Crystal  Method  Remark  log10 of an upper bound on the high-pressure rate constant in s⁻¹ at 200 °C  log10 of an upper bound on the high-pressure rate constant in s⁻¹ at 300 °C  log10 of an upper bound on the high-pressure rate constant in s⁻¹ at 400 °C
the gas-phase reaction [AgCl]2 → 2 AgCl  a collision-limit estimate on ωB97M(2)//PBE0-D3(BJ)  not checked against measurements  -3.7  -0.2  2.3